Calculated properties

LuPdIn intermetallic (space group P6̄2m), r2SCAN structure by PBEsol + Boltzmann transport with a constant relaxation time (remark: the same calculation in r2SCAN missed its lab check on Hall coefficients for a constant mean free path; the mean Hall coefficient's sign depends on the scattering that is assumed; so anisotropic that a polycrystal's value can lie far from the mean) => ordinary weak-field Hall coefficient at 295 K (negative if electron-like) (field along a) 1.94 ×10⁻¹⁰ m³/C, ordinary weak-field Hall coefficient at 295 K (negative if electron-like) (field along c) 5.61 ×10⁻¹⁰ m³/C, ordinary weak-field Hall coefficient at 295 K (negative if electron-like) (averaged over directions) 3.17 ×10⁻¹⁰ m³/C
PdCu₄ intermetallic (space group P4₂/m), r2SCAN structure by PBEsol + Boltzmann transport with a constant relaxation time (remark: the same calculation in r2SCAN missed its lab check on Hall coefficients for a constant mean free path) => ordinary weak-field Hall coefficient at 295 K (negative if electron-like) (field along a) -1.29 ×10⁻¹⁰ m³/C, ordinary weak-field Hall coefficient at 295 K (negative if electron-like) (field along c) 0.417 ×10⁻¹⁰ m³/C, ordinary weak-field Hall coefficient at 295 K (negative if electron-like) (averaged over directions) -0.718 ×10⁻¹⁰ m³/C
NbNiSi (space group Pnma), r2SCAN structure, axes b < a < c by LAK + Boltzmann transport with a constant relaxation time (remark: the same calculation in r2SCAN missed its lab check on Hall coefficients for a constant mean free path; a component's sign depends on the scattering that is assumed) => ordinary weak-field Hall coefficient at 295 K (negative if electron-like) (field along a) -6.28 ×10⁻¹⁰ m³/C, ordinary weak-field Hall coefficient at 295 K (negative if electron-like) (field along b) -2.94 ×10⁻¹⁰ m³/C, ordinary weak-field Hall coefficient at 295 K (negative if electron-like) (field along c) -5.59 ×10⁻¹⁰ m³/C, ordinary weak-field Hall coefficient at 295 K (negative if electron-like) (averaged over directions) -4.94 ×10⁻¹⁰ m³/C
SrAu₃Al₂ intermetallic (space group Pnma), r2SCAN structure, axes b < c < a by LAK + Boltzmann transport with a constant mean free path (remark: the same calculation in r2SCAN missed its lab check; a component's sign depends on the scattering that is assumed) => ordinary weak-field Hall coefficient at 295 K (negative if electron-like) (field along a) -0.423 ×10⁻¹⁰ m³/C, ordinary weak-field Hall coefficient at 295 K (negative if electron-like) (field along b) -4.44 ×10⁻¹⁰ m³/C, ordinary weak-field Hall coefficient at 295 K (negative if electron-like) (field along c) -5.64 ×10⁻¹⁰ m³/C, ordinary weak-field Hall coefficient at 295 K (negative if electron-like) (averaged over directions) -3.50 ×10⁻¹⁰ m³/C
hcp zinc, r2SCAN structure by LAK + Boltzmann transport with a constant mean free path (remark: the same calculation in r2SCAN missed its lab check; a component's sign depends on the scattering that is assumed) => ordinary weak-field Hall coefficient at 295 K (negative if electron-like) (field along a) 0.403 ×10⁻¹⁰ m³/C, ordinary weak-field Hall coefficient at 295 K (negative if electron-like) (field along c) 3.95 ×10⁻¹⁰ m³/C, ordinary weak-field Hall coefficient at 295 K (negative if electron-like) (averaged over directions) 1.59 ×10⁻¹⁰ m³/C
platinum bismuth selenide (Pt₃Bi₂Se₂) (space group I2₁3), r2SCAN structure by PBEsol + Boltzmann transport with a constant mean free path (remark: the same calculation in r2SCAN missed its lab check) => ordinary weak-field Hall coefficient at 295 K (negative if electron-like) 2.31 ×10⁻¹⁰ m³/C
lanthanum titanium antimonide (La₃TiSb₅) (space group P6₃/mcm), r2SCAN structure by HSE06 + Boltzmann transport with a constant mean free path (remark: the same calculation in r2SCAN missed its lab check; without dispersion, so weakly bound layers or chains may lie too far apart; the mean Hall coefficient's sign depends on the scattering that is assumed; so anisotropic that a polycrystal's value can lie far from the mean) => ordinary weak-field Hall coefficient at 295 K (negative if electron-like) (field along a) 6.51 ×10⁻¹⁰ m³/C, ordinary weak-field Hall coefficient at 295 K (negative if electron-like) (field along c) -13.9 ×10⁻¹⁰ m³/C, ordinary weak-field Hall coefficient at 295 K (negative if electron-like) (averaged over directions) -0.288 ×10⁻¹⁰ m³/C
cubic perovskite BaNbO₃ (space group Pm3̄m), r2SCAN structure by HSE06 + Boltzmann transport with a constant relaxation time (remark: the same calculation in r2SCAN missed its lab check on Hall coefficients for a constant mean free path) => ordinary weak-field Hall coefficient at 295 K (negative if electron-like) -3.19 ×10⁻¹⁰ m³/C
Ca₅Pt₃ intermetallic (space group I4/mcm), r2SCAN structure by PBEsol + Boltzmann transport with a constant mean free path (remark: the same calculation in r2SCAN missed its lab check) => ordinary weak-field Hall coefficient at 295 K (negative if electron-like) (field along a) 0.825 ×10⁻¹⁰ m³/C, ordinary weak-field Hall coefficient at 295 K (negative if electron-like) (field along c) 1.50 ×10⁻¹⁰ m³/C, ordinary weak-field Hall coefficient at 295 K (negative if electron-like) (averaged over directions) 1.05 ×10⁻¹⁰ m³/C
YPtAl intermetallic (space group Pnma), r2SCAN structure, axes b < a < c by r2SCAN + Boltzmann transport with a constant relaxation time (remark: this method missed its lab check on Hall coefficients for a constant mean free path; the mean Hall coefficient's sign depends on the scattering that is assumed) => ordinary weak-field Hall coefficient at 295 K (negative if electron-like) (field along a) 4.24 ×10⁻¹⁰ m³/C, ordinary weak-field Hall coefficient at 295 K (negative if electron-like) (field along b) -2.95 ×10⁻¹⁰ m³/C, ordinary weak-field Hall coefficient at 295 K (negative if electron-like) (field along c) 4.22 ×10⁻¹⁰ m³/C, ordinary weak-field Hall coefficient at 295 K (negative if electron-like) (averaged over directions) 1.84 ×10⁻¹⁰ m³/C
A15 V3Sb (space group Pm-3n), r2SCAN structure by r2SCAN+SOC + Boltzmann transport with a constant mean free path (remark: the same calculation in r2SCAN missed its lab check) => ordinary weak-field Hall coefficient at 295 K (negative if electron-like) 8.27 ×10⁻¹⁰ m³/C
YCI (space group C2/m), r2SCAN structure, axes b < a < c by HSE06 + Boltzmann transport with a constant mean free path (remark: the same calculation in r2SCAN missed its lab check; without dispersion, so weakly bound layers or chains may lie too far apart; so anisotropic that a polycrystal's value can lie far from the mean; numerically unsure, as it hardly conducts in one direction) => ordinary weak-field Hall coefficient at 295 K (negative if electron-like) (averaged over directions) 36.3 ×10⁻¹⁰ m³/C
CrB-type HfAl, r2SCAN structure, axes a < c < b by HSE06 + Boltzmann transport with a constant mean free path (remark: the same calculation in r2SCAN missed its lab check; so anisotropic that a polycrystal's value can lie far from the mean) => ordinary weak-field Hall coefficient at 295 K (negative if electron-like) (field along a) 13.2 ×10⁻¹⁰ m³/C, ordinary weak-field Hall coefficient at 295 K (negative if electron-like) (field along b) 1.18 ×10⁻¹⁰ m³/C, ordinary weak-field Hall coefficient at 295 K (negative if electron-like) (field along c) 1.83 ×10⁻¹⁰ m³/C, ordinary weak-field Hall coefficient at 295 K (negative if electron-like) (averaged over directions) 5.42 ×10⁻¹⁰ m³/C
lanthanum rhodium silicide (La₂Rh₃Si₅) (space group Ibam), r2SCAN structure, axes c < a < b by r2SCAN + Boltzmann transport with a constant mean free path (remark: this method missed its lab check; the bands' parts of the mean Hall coefficient nearly cancel, so unequal scattering could change even its sign) => ordinary weak-field Hall coefficient at 295 K (negative if electron-like) (field along a) -4.46 ×10⁻¹⁰ m³/C, ordinary weak-field Hall coefficient at 295 K (negative if electron-like) (field along b) -4.14 ×10⁻¹⁰ m³/C, ordinary weak-field Hall coefficient at 295 K (negative if electron-like) (field along c) -4.34 ×10⁻¹⁰ m³/C, ordinary weak-field Hall coefficient at 295 K (negative if electron-like) (averaged over directions) -4.31 ×10⁻¹⁰ m³/C
LiCu₂Sn intermetallic (space group P6₃/mmc), r2SCAN structure by PBEsol + Boltzmann transport with a constant relaxation time (remark: the same calculation in r2SCAN missed its lab check on Hall coefficients for a constant mean free path) => ordinary weak-field Hall coefficient at 295 K (negative if electron-like) (field along a) 1.63 ×10⁻¹⁰ m³/C, ordinary weak-field Hall coefficient at 295 K (negative if electron-like) (field along c) 4.11 ×10⁻¹⁰ m³/C, ordinary weak-field Hall coefficient at 295 K (negative if electron-like) (averaged over directions) 2.46 ×10⁻¹⁰ m³/C
Y₂Au₂In intermetallic (space group P4/mbm), r2SCAN structure by HSE06 + Boltzmann transport with a constant mean free path (remark: the same calculation in r2SCAN missed its lab check; the mean Hall coefficient's sign depends on the scattering that is assumed; so anisotropic that a polycrystal's value can lie far from the mean) => ordinary weak-field Hall coefficient at 295 K (negative if electron-like) (field along a) 1.64 ×10⁻¹⁰ m³/C, ordinary weak-field Hall coefficient at 295 K (negative if electron-like) (field along c) -4.04 ×10⁻¹⁰ m³/C, ordinary weak-field Hall coefficient at 295 K (negative if electron-like) (averaged over directions) -0.256 ×10⁻¹⁰ m³/C